GGA-PBEsol gives orthorhombic CuGaPCl in I212121 (+1% biaxial strain in the (100) plane) an energy relative to the unstrained cell of 0.281 meV/atom and a mean in-plane stress, positive in tension of 0.568 GPa.

GGA-PBE predicts that NbP in I41md (-3% biaxial strain in the (001) plane) has an energy relative to the unstrained cell of 34.19 meV/atom and a mean in-plane stress, positive in tension of -11.44 GPa.